Simulation summary

## orthorhombic Ba₂Mg₃In₄Al (#21), substitutional zinc impurity at the magnesium site (4-fold site), 1 out of 9
r2SCAN+rVV10 results
near-Fermi-level density of states (DOS, window half-width ≈ 0.4 eV): 0.412 states/eV per atom

## TiP2O6F2 (P-3), sheet, 2 layers
HSEsol results
calculated energy gap: 4.9 eV